Task: estimate the DD-PBE0 on HSE06 geometries result for interstitial Cu in α-Al2O3 (space group R-3c) (charge +2, spin 1/2, about Ci symmetry, nucleus: Al with 6 O at 1.81 to 1.99 Å and 1 Cu at 2.25 Å, 2.25 Å from the atom with the most spin, mean of 2 alike) (remark: the isotropic part lacks core polarization).
Answer: a<sub>iso</sub>(²⁷Al) -5.68 MHz and axial hyperfine coupling constant b of ²⁷Al with A∥ = a + 2b 0.97 MHz

Q: What does HSE06 give for antisite N on the Al sublattice in AlN (charge +1, spin 1/2, about Cs symmetry, nucleus: Al with 4 N at 1.86 to 2.11 Å, 3.12 Å from the atom with the most spin) (remark: the isotropic part lacks core polarization)?
A: The a<sub>iso</sub>(²⁷Al) is 23.9 MHz and the axial hyperfine coupling constant b of ²⁷Al with A∥ = a + 2b is 3.18 MHz.